Computed values

Q: What does PET-OMAD-S (machine-learned potential) give for Ag2IrY3 (P-3m1) (remark: without LO-TO splitting)?
A: The top zone-centre optical mode is 172 cm-1.

Task: estimate the HSE12s result for IrCeSi3 (I4mm) (remark: doubtful).
Answer: magnetic moment per atom 0.20 μB per atom

Q: What does DFT (PBEsol) give for ZnIrBa2N (P4/mmm)?
A: The bulk elastic modulus is 66 GPa.

Q: What does r2SCAN meta-GGA give for NaGaIn2I6 (R-3)?
A: The volumetric mass density is 4.543 g cm⁻³, the mean distance to the closest neighbouring atom is 2.976 Å, the length of lattice vector a is 8.505 Å, the c is 18.97 Å and the d_avg (I site to first-shell neighbours) is 2.811 Å.